First-principles data

Q: What does HSE give for monoclinic Al$_3$GaPSb$_3$ (space group Pm) (remark: doubtful: it includes the strain energy of another functional's geometry)?
A: The ΔE$_{mix}$ vs. R3m Ga$_4$PSb$_3$ and R3m Al$_4$PSb$_3$ is 13.62 meV per atom.